Calculated properties

We ran r2SCAN on Cs2FeCuH6 (space group P-3m1) and found that its volume is 16 Å³/atom.
When tetragonal Be4LaRbP4 (space group P4/mmm) (ISPIN = 1) is calculated with r2SCAN, the bulk modulus is 61 GPa.
We ran r²SCAN+U on orthorhombic OsTiSrKO6 (space group Fddd) and found that its volume is 12 Å³/atom.
We ran r²SCAN linear response, Monte Carlo on tetragonal FeBa2P2F (space group P-4m2) and found that its Néel temperature by linear response is 686 K.